Simulation summary

| formula | symmetry | method | remark | energy relative to the composition-weighted average of MgCoSb and MgPtSb in their F-43m forms [meV/atom] |
|---|---|---|---|---|
| CoMg2PtSb2 | #115 | LDA | doubtful: it includes the strain energy of another functional's geometry | -4.444 |